We ran r2SCAN+rVV10 on a vacuum-separated ZrO<sub>2</sub> (100) slab containing 6 cation planes and constructed from the non-centrosymmetric orthorhombic structure (space group Pca2_1) (polar along c, peroxide formed by adding 1 O to each face of the 26 Å² cell) (remark: not checked against measurements; it may have no barrier to the lower form; only metastable) and found that its mean bond length of peroxide O bound to 2 cations (at the surface) is 2.21 Å and its mean Bader charge of peroxide O bound to 2 cations (at the surface) is -0.69 e.